First-principles data

At the r²SCAN level, praseodymium diphosphide (space group P2₁/c, no. 14) shows a CIELAB lightness L* of 70, a color coordinate a* of 2, a b* (CIELAB color) of -1 and a chroma (C*ab) of 3.

At the r²SCAN level, Au₄MgY₂Ca (space group R3̄m, no. 166) shows a plasma frequency ωp of 4.79 eV, an RMS Fermi velocity of 6.10 ×10⁵ m/s, a ρλ of 14.2 ×10⁻¹⁶ Ω m², a minimum plasma frequency of 4.69 eV, a maximum plasma frequency of 4.98 eV and a product of bulk resistivity and mean free path (ρ0λ) along the optimal axis of 13.6 ×10⁻¹⁶ Ω m².

According to r2SCAN+rVV10 shifted to the HSE06 gap, C28H14F10N4 (space group P-1) has a calculated E_onset − Eg of 0.16 eV, a direct-transition absorption onset at α = 10 × 10⁴ cm⁻¹ of 3.25 eV, an absorption coefficient at 589 nm from direct transitions of 0.00 per μm and a photovoltaic efficiency limit of a 0.5 μm film from direct optical transitions of 3.0 %.

At the r2SCAN+rVV10 level, AsP (space group P-3m1) shows a reflectance (λ = 450 nm) of 36 %, a reflectance (λ = 550 nm) of 34 %, a reflectance (λ = 633 nm) of 35 % and a reflectance (λ = 650 nm) of 35 %.